r2SCAN+rVV10 run on Ge(100)-2×1 with the dangling bond of every dimer atom saturated by one H, etch step (*Ge)2(*GeH)GeH + HCl(g) → (*Ge)(*GeH)GeHCl + *GeH (HCl breaking the Ge-Ge back bond), 1.28 nm² slab model finished: transition-state shift in the cell's outward dipole moment, referenced to the surface before the step = -0.22 e Å, partial atomic charge (Hirshfeld) of the reacting Cl in the transition structure = -0.27 e, partial atomic charge (Hirshfeld) of the reacting H in the transition structure = -0.04 e, change in surface-normal dipole per cell with products adsorbed vs. the pre-reaction surface (outward positive) = -0.21 e Å
r2SCAN+rVV10 run on clean AlN(10-10) surface, etch step *NH + HCl(g) → Cl (on 1 Al) + *NH-H (HCl splitting its H-Cl bond; once the site has reacted with 1 HCl), 0.93 nm² slab model finished: change in surface-normal dipole per cell with products adsorbed vs. the pre-reaction surface (outward positive) = -0.20 e Å
r2SCAN+rVV10 run on β-Si3N4(0001) slab capped with 6.0 OH/nm² and 6.0 NH/nm², etch step (*N)2(*NH)Si(OH) + HF(g) + HF(g) → (*N)2SiF(OH)···*NH2 + HF(g) (HF adding across the Si-N back bond (to *NH), with a second HF as the proton's relay), 1.50 nm² slab model (remark: the surface is metastable, as it has a lower form) finished: outward dipole difference per cell, μ_final − μ_initial, between the surfaces after and before the step, with any gaseous product desorbed = 0.31 e Å
r2SCAN+rVV10 run on α-cristobalite SiO2(101) with 4.9 single silanols per nm², etch step (*O)3Si(NH2) + HCl(g) → (*O)2SiCl(NH2) + *OH (HCl breaking the Si-O back bond), 1.63 nm² cell finished: change in surface-normal dipole per cell with products adsorbed vs. the pre-reaction surface (outward positive) = -0.12 e Å
r2SCAN+rVV10 run on Si(001)-2×1 with H termination, reaction SnCl2(g) + H* → SnHCl2* (insertion in a surface bond) at a surface Ge atom next to Si, lateral cell size 2.36 nm² finished: Δμz per cell at the TS relative to the surface before reaction (z along the outward normal) = -0.53 e Å, Hirshfeld (stockholder) charge of the reacting Ge atom in the transition structure = 0.07 e, Hirshfeld (stockholder) charge of the reacting H atom in the transition structure = -0.11 e, Hirshfeld (stockholder) charge of the reacting Sn atom in the transition structure = 0.29 e, change in the cell's outward dipole (with the products adsorbed, from the surface before the step) = -0.45 e Å
r2SCAN+rVV10 run on Si(100)-(2×1), with one H on each dimer atom, etch step (*O)(*Si)(*SiH)SiF + HF(g) + H2O(g) → (*O)(*SiH)SiF2 + *SiH + H2O(g) (HF breaking the Si-Si back bond, with H2O as the proton's relay; O inserted in one of its back bonds), 1.18 nm² cell finished: outward dipole difference per cell, μ_final − μ_initial, between the surfaces after and before the step, with any gaseous product desorbed = -0.06 e Å
r2SCAN+rVV10 run on H-covered 4H-SiC(0001), neutral As atom on Si's site, 0.98 nm² cell (remark: a state is metallic, and so sensitive to the k-mesh) finished: change in the cell's outward dipole (with As in the top atomic layer, from the slab with As in the fifth atomic layer) = 0.17 e Å, change in the cell's outward dipole (with As in the third atomic layer, from the slab with As in the fifth atomic layer) = 0.07 e Å